Calculations on Mo–O bond cleavage in MoO2(OH)-OMoO2OH (a cluster model of MoO3) by H3PO4 in aqueous solution (2 additional explicit H₂O, etchant at 1 mol L⁻¹, path starting with binding of the new group at the metal center) with ωB97M-V/C-PCM//B3LYP-D4 (remark: this method missed its lab check; a lower path may exist; the metal has fewer neighbors than in many solids, so may react far more easily than its film; the metal may hold too few waters; ωB97M-V's barriers on metals are below measured ones; forms with a further bridge, which can be much lower, were left out) yield an activation free energy at 25 °C (largest rise from the reactants or any earlier minimum) of 56.2 kJ mol⁻¹ and a log₁₀(k_TST/s⁻¹) per bond (25 °C, [etchant] = 1 M) of 2.9.
With HSE06 (relaxed in HSE06), we obtain for low-density a-InGaZnO4 (5.24 g/cm³) with interstitial F (site average) (remark: a learned potential made the glass; not checked against measurements; a lower hop is often missed; one hop doesn't show how mobile it is) a lowest single-hop migration barrier of F, charge -1 of 0.91 eV.
Calculations on gaseous WCl2I3 with ωB97M-V//ωB97X-D3(BJ) yield a multiplicity of the most stable spin state of 2.
Calculations on Ar bound to the Sc vacancy in ScAl in Pm-3m, no. 221 (Ar coordinated by 8 Al and 6 Sc) with r²SCAN yield a lowest of the three local vibrational mode energies of Ar (host atoms fixed) of 18 meV, an intermediate ħω of the three localized Ar modes in a rigid host lattice of 19 meV and a ħω_max of the three Ar modes (fixed host) of 20 meV.